DFT-r2SCAN run on InGaZnO₄ quenched into the amorphous state at 3 K ps⁻¹, O atom (bonded to 2 In and 2 Ga at 1.94 to 2.31 Å), pristine, quenched model 1 (remark: such values missed their lab check; a learned potential made the glass) finished: ¹⁷O quadrupole coupling C_Q (eQV_zz/h) = 4.21 MHz, electric-field-gradient (EFG) asymmetry η = 0.07